| compound | symmetry | functional | result |
|---|---|---|---|
| C10H22I2N10NiS2 | P-1 | r2SCAN+rVV10 shifted to the HSE06 gap | refractive index at long wavelengths 1.75; electronic permittivity 3.06; refractive index at 589 nm 1.78; birefringence at long wavelengths 0.109; birefringence at 589 nm 0.115; Abbe number 36 |
| Cl5FOsRb2 | I4mm | r2SCAN+rVV10 shifted to the HSE06 gap | refractive index at long wavelengths 1.82; electronic permittivity 3.30; refractive index at 589 nm 1.88; birefringence at long wavelengths 0.018; birefringence at 589 nm 0.004; onset of direct absorption at 1 per μm 3.00 eV |
| BaPdSe4Y2 | Cmcm | r2SCAN+rVV10 shifted to the HSE06 gap | refractive index at long wavelengths 2.79; electronic permittivity 7.76; refractive index at 589 nm 3.00; birefringence at long wavelengths 0.111; birefringence at 589 nm 0.239; onset of direct absorption at 1 per μm 1.48 eV |
| CsH2AsO3S | Cm | r2SCAN shifted to the HSE06 gap | refractive index at long wavelengths 1.71; electronic permittivity 2.92; refractive index at 589 nm 1.73; birefringence at long wavelengths 0.147; birefringence at 589 nm 0.161; Abbe number 39 |
| Cd2Cl4Cs3F3 | Imm2 | r2SCAN+rVV10 shifted to the HSE06 gap | refractive index at long wavelengths 1.67; electronic permittivity 2.79; refractive index at 589 nm 1.69; birefringence at long wavelengths 0.046; birefringence at 589 nm 0.051; Abbe number 46 |
| Ga2S2Se | Cc | r2SCAN shifted to the HSE06 gap | refractive index at long wavelengths 2.44; electronic permittivity 5.97; refractive index at 589 nm 2.61; birefringence at long wavelengths 0.073; birefringence at 589 nm 0.082; onset of direct absorption at 1 per μm 2.35 eV |
| Li2Ti2O5 | C2/m | r2SCAN shifted to the HSE06 gap | refractive index at long wavelengths 1.88; electronic permittivity 3.53; refractive index at 589 nm 1.92; birefringence at long wavelengths 0.169; birefringence at 589 nm 0.187; Abbe number 29 |
| Ce3AgS6 | Cmc21 | r2SCAN shifted to the HSE06 gap | refractive index at long wavelengths 4.10; electronic permittivity 16.8; refractive index at 589 nm 2.89; birefringence at long wavelengths 2.139; birefringence at 589 nm 0.324; onset of direct absorption at 1 per μm 0.26 eV |
| C15H11CrNO3 | P-1 | r2SCAN+rVV10 shifted to the HSE06 gap | refractive index at long wavelengths 1.93; electronic permittivity 3.72; refractive index at 589 nm 2.01; birefringence at long wavelengths 0.210; birefringence at 589 nm 0.239; Abbe number 15 |
| double perovskite Ba2CdO6Re | - | r2SCAN shifted to the HSE06 gap | refractive index at long wavelengths 2.88; electronic permittivity 8.28; onset of direct absorption at 1 per μm 1.41 eV; calculated onset above band gap 0.03 eV; onset of direct absorption at 10 per μm 1.41 eV; efficiency of an ideal solar cell 0.5 μm thick by direct absorption 20.0 % |
| Cl2Cs2F2Pb | I4/mmm | r2SCAN shifted to the HSE06 gap with spin–orbit coupling | refractive index at long wavelengths 1.75; electronic permittivity 3.05; refractive index at 589 nm 1.79; birefringence at long wavelengths 0.107; birefringence at 589 nm 0.121; Abbe number 22 |
| Br6NaPb2Tl | R3 | r2SCAN+rVV10 shifted to the HSE06 gap | refractive index at long wavelengths 2.10; electronic permittivity 4.39; refractive index at 589 nm 2.21; birefringence at long wavelengths 0.021; birefringence at 589 nm 0.022; Abbe number 13 |